Within PBE0-D3(BJ)//ωB97X-D3(BJ), gaseous AlH2(OH) (name: dihydrido(hydroxo)aluminium) (remark: not checked against measurements; the ion is at best metastable) is found to have an adiabatic EA of 0.18 eV and an E(neutral) − E(anion) at the anion's equilibrium geometry of 0.88 eV.

Within ωB97M-V//ωB97X-D3(BJ), gaseous Hf(MeCp)2(OMe) (name: methoxobis(methylcyclopentadienyl)hafnium) (remark: not checked against measurements; more diffuse functions might bind the anion more) is found to have an adiabatic EA of 0.01 eV and an E(neutral) − E(anion) at the anion's equilibrium geometry of 0.14 eV.

gaseous SnH3(iPr) (name: trihydrido(isopropyl)tin) was studied in CCSD(T)//ωB97X-D3(BJ) (remark: not checked against measurements; the ion is at best metastable), where its adiabatic EA equals -0.55 eV and its E(neutral) − E(anion) at the anion's equilibrium geometry equals 0.88 eV.

gaseous CH3Si(O)(CH3)OSi(CH3)3 was studied in ωB97M-V//ωB97X-D3(BJ) (remark: not checked against measurements), where its adiabatic EA equals 3.26 eV.